{"formula": "RbYTiO4", "sg": "I4mm", "xc": "BLYP", "remark": "doubtful", "electron effective mass [m_e]": 1.20}
{"formula": "TiSiO4", "sg": "Fmmm", "xc": "PBE+U", "remark": "doubtful", "electron effective mass [m_e]": 1.46}
{"formula": "HfSiO4", "sg": "Fmmm", "case": "+2.4% biaxial strain in the (100) plane, other dimensions held", "xc": "DFT (PBEsol)", "electron effective mass [m_e]": 0.83}
{"formula": "YAlN2", "sg": "R3m", "xc": "rev-vdW-DF2", "electron effective mass [m_e]": 0.25}
{"formula": "Pb2SnTiO6", "sg": "Imm2", "xc": "DFT (PBE)", "remark": "doubtful", "electron effective mass [m_e]": 0.50}
{"formula": "cubic Si3N4", "case": "at p = 4 GPa", "xc": "GFN1-xTB (tight binding)", "electron effective mass [m_e]": 1.07, "experiment": "Si3N4 (amorphous): electron mass = 0.5 m_e (film, approximate value)"}
{"formula": "HfSi5N8", "sg": "Pm", "xc": "GFN1-xTB (tight binding)", "remark": "doubtful", "electron effective mass [m_e]": 6.02}
{"formula": "ordered Al0.25Ga0.75Sb0.25P0.75", "sg": "R3m", "case": "at the lattice parameters of AlGa3AsP3", "xc": "DFT (PBEsol)", "electron effective mass [m_e]": 0.20}
{"formula": "AlB5N6", "sg": "R32", "case": "[11-20] axis strained by +1.6%, remaining dimensions unchanged", "xc": "PBE+D3(BJ)", "remark": "doubtful", "electron effective mass [m_e]": 1.02}
{"formula": "LuScO3", "sg": "R3m", "xc": "DFT (PBE)", "electron effective mass [m_e]": 0.91}
{"formula": "cubic CsPbBr3", "sg": "Pm-3m", "case": "+3% uniaxial strain along [110]", "xc": "LAK", "remark": "doubtful: the result may have an error that comes from the set-up or the analysis", "electron effective mass [m_e]": 0.27}
{"formula": "ordered Mg0.375Cd0.125Zn0.5O", "sg": "Pm", "case": "ε_[001] = +2%, uniaxial", "xc": "PBE+D4", "electron effective mass [m_e]": 0.20}
{"formula": "ordered Sn0.375Si0.625", "sg": "C2/c", "xc": "DFT (PBEsol)", "electron effective mass [m_e]": 0.24}
{"formula": "PbGeSSe", "sg": "Pmn2_1", "case": "sheared by +4.5% between the [001] and [100] axes", "xc": "DFT (PBEsol)", "electron effective mass [m_e]": 0.33}
{"formula": "ordered Ba0.5Sr0.5HfO3", "sg": "P4/mmm", "case": "sheared by +1.2% between the [110] and [001] axes", "xc": "GLLB-SC", "remark": "doubtful: the result may have an error that comes from the set-up or the analysis", "electron effective mass [m_e]": 0.56}
{"formula": "wurtzite CuCl", "case": "ε_[1-100] = +1.6%, uniaxial", "xc": "GFN1-xTB (tight binding)", "electron effective mass [m_e]": 0.41, "experiment": "unstrained CuCl (F-43m): electron mass = 0.41 m_e"}
{"formula": "LiNbO3-type MgTiO3", "sg": "R3c", "xc": "PBE+U", "electron effective mass [m_e]": 1.86}
{"formula": "Li5PS4Cl2", "sg": "Amm2", "case": "+0.5% biaxial strain in the (001) plane", "xc": "GLLB-SC", "electron effective mass [m_e]": 1.23}
{"formula": "Mg2CdCaSe4", "sg": "Cm", "case": "+1% biaxial strain in the (001) plane", "xc": "DFT (r2SCAN)", "electron effective mass [m_e]": 0.22}
{"formula": "AgTlTe", "sg": "Pnma", "case": "biaxially strained by -0.8% in the (001) plane", "xc": "DFT (PBE)", "remark": "doubtful", "electron effective mass [m_e]": 0.19}
{"formula": "ordered Sn0.5Si0.5O2", "sg": "P2_1", "case": "sheared by +1.8% between the [100] and [010] axes", "xc": "RPBE", "electron effective mass [m_e]": 0.58}
{"formula": "ordered Ca0.5Sr0.5TiO3", "sg": "P4/mmm", "case": "at p = 6 GPa", "xc": "RPBE", "electron effective mass [m_e]": 0.56}
{"formula": "Sn3CdO4", "sg": "C2/m", "xc": "GLLB-SC", "electron effective mass [m_e]": 0.78}
{"formula": "ordered CuIn0.5Ga0.5O2", "sg": "Pnnm", "xc": "BLYP", "remark": "doubtful: the gap is so narrow that the bands may be inverted", "electron effective mass [m_e]": 0.40}
{"formula": "ordered Mg0.4Zn0.6O", "sg": "Cm", "case": "-1.5% equibiaxial strain in (001), other strain components zero", "xc": "AM05", "electron effective mass [m_e]": 0.25}
{"formula": "SnWO5", "sg": "Pmc2_1", "case": "ε_[001] = -2%, uniaxial", "xc": "DFT (PBEsol)", "electron effective mass [m_e]": 1.31}
{"formula": "ordered Hf0.5Ti0.5O2", "sg": "Pmmm", "xc": "DFT (r2SCAN)", "remark": "doubtful", "electron effective mass [m_e]": 1.06}
{"formula": "P2TeO8", "sg": "C2/m", "xc": "DFT (LDA)", "electron effective mass [m_e]": 0.71}
{"formula": "BaAl2TiO6", "sg": "R32", "xc": "DFT (PBE)", "electron effective mass [m_e]": 1.00}
{"formula": "ordered Si0.5Ge2.5N4", "sg": "Pm", "case": "biaxially strained by -1.5% in the (001) plane", "xc": "DFT (PBEsol)", "electron effective mass [m_e]": 0.30}
{"formula": "ordered Mg0.25Hg0.5Zn0.25Se", "sg": "Pmm2", "xc": "DFT (PBE)", "remark": "doubtful: the gap is so narrow that the bands may be inverted", "electron effective mass [m_e]": 0.04}
{"formula": "tetragonal zircon BiVO4", "sg": "I4_1/amd", "case": "ε_[110] = -2.4%, uniaxial", "xc": "DFT (LDA)", "electron effective mass [m_e]": 1.07}